## diamond cubic Si (Fd-3m), interstitial Mo, net spin 1 μB at charge +1 and 0 μB at charge 0
HISS results
remark: other motions may carry the capture; such barriers missed their lab check, and real ones can be far lower
Marcus electron-capture barrier, q = +1: 1.68 eV

## monoclinic HfO$_2$ (#14), Sr$_\text{Hf}$, spin state with total moment 2 μB for defect charge +2 and 1 μB for defect charge +1, metastable form of the defect at charge +1
HSE06 results
remark: the host also self-traps holes; from an extrapolated curve; such barriers missed their lab check, and real ones can be far lower
nonradiative hole capture barrier in the Marcus approximation, charge state +1 before capture: 0.13 eV

## 4H-SiC, (As$_\text{Si}$ + v$_\text{C}$) complex, on a hexagonal Si lattice site and a quasi-cubic C lattice site, total spin moment 0 μB in the +3 charge state and 1 μB in the +2 charge state
DD-r2SCAN results
remark: the pair isn't bound at some charges; such barriers missed their lab check, and real ones can be far lower
Marcus electron-capture barrier, q = +3: 2.15 eV
ΔE$_b$ for hole capture, q = +2 (classical, from potential energy curves along the configuration coordinate): 0.05 eV
nonradiative hole capture barrier in the Marcus approximation, charge state +2 before capture: 0.04 eV

## α-quartz SiO2 (P3221), interstitial Au, net spin 0 μB at charge +1 and 1 μB at charge 0
HISS results
remark: one charge is never the lowest (negative U); such barriers missed their lab check, and real ones can be far lower
Marcus electron-capture barrier, q = +1: 0.12 eV
nonradiative hole capture barrier in the Marcus approximation, charge state 0 before capture: 2.14 eV